Simulation summary

Compound	Case	Method	Remark	Result
a-InGaZnO4	Zn atom (bonded to 5 O at 1.98 to 2.15 Å), sample 6, generated by quenching, no defect introduced	LAK on r2SCAN geometries	such values missed their lab check; a learned potential made the glass	⁶⁷Zn quadrupole coupling constant (C_Q) 15.7 MHz
Si(nPr)(OMe)3 adsorbed on bare TiN(100)	molecular adsorbate, areal density 0.56 nm⁻²	vdW-DF2	the same calculation in r2SCAN+rVV10 missed its lab check	adsorption energy, negative when adsorption is favourable -1.45 eV
electron-attachment-induced fragmentation of vapor-phase HfOI2 into HfI2⁻ and neutral O	-	PBE0-D3(BJ)//ωB97X-D3(BJ)	not checked against measurements	0 K thermochemical threshold energy 5.94 eV
Mo(C6H6)2 on trimethylsilylated α-cristobalite SiO2(101) (2.4 OSiMe3 and 2.4 OH per nm²)	molecular adsorbate, areal density 0.61 nm⁻²	RPBE-D3//r2SCAN+rVV10	not checked against measurements; one of several forms of this termination	adsorption energy, negative when adsorption is favourable -0.55 eV
GaN(0001), with NH2 on three in four of the top Ga atoms and NH3 on the rest, after replacing 8.6 NH2 per nm² by F	reaction NH2(surface) + HF(g) → F(surface) + NH3(g), 1.05 nm² cell	r2SCAN+rVV10	not checked against measurements; the polar slab has an unscreened field	mean ΔE_rxn from zero up to this coverage -0.85 eV; average ΔE of reaction over the coverage range from 5.7 per nm² to the present coverage -0.50 eV
asymmetric 27.8° grain boundary (2 -8 7)/(-10 4 1) (Σ13) in fcc Ir	-	DFT (PBEsol)	not checked against measurements	grain-boundary energy γGB 1.83 J m-2
single Co adatom on Cu(111) covered by one pseudomorphic Zn layer	-	RPBE	not checked against measurements; the added element's arrangement is assumed	lowest hopping diffusion barrier 0.037 eV
all-amorphous Al2O3-on-InGaZnO4 stack	In atom (bonded to 4 O at 2.08 to 2.29 Å and 1 In at 3.00 Å; 2.0 Å from the defect's centre; 6.0 Å into the amorphous InGaZnO4 from the interface) at an O vacancy (charge 0; 6.4 Å into the amorphous InGaZnO4 from the interface) in a stack	HSE06 ΔSCF	atoms' shifts narrowly missed their lab check; one small model of the interface	In 3d core-level shift with respect to the mean binding energy in the interior of a-InGaZnO4 without the defect -0.40 eV